Simulation summary

(10-10) Pd2NiTe6 surface in P-31m, 11.9-Å-thick slab by DFT-HSE06 (remark: doubtful) → DOS within ~0.2 eV of EF 0.393 states/eV per atom
Pb2Sn3HgTe6 in P-1 by HISS → DOS within ~0.4 eV of EF 0.226 states/eV per atom